## intermetallic MgTi2Ir2, (101) slab, roughly 11 angstroms thick, using the ordered phase's crystallographic axes, outermost iridium atoms replaced by ruthenium
optPBE-vdW results
work function: 3.9 eV

## intermetallic Mg4La2PtCu (010) in Amm2, no. 38, 6.5 Å slab
PBEsol results
work function: 3.2 eV

## calcium titanium iridium germanide CaTiIr2Ge in I-4m2, no. 119, (100) slab, 8.1 Å slab
LDA results
work function: 4.0 eV

## intermetallic Ir4Zn5, (110) slab, thickness ≈ 11 Å, indexed as {100} in the underlying cubic cell, Li substituted for the outermost Zn
PBEsol results
work function: 4.5 eV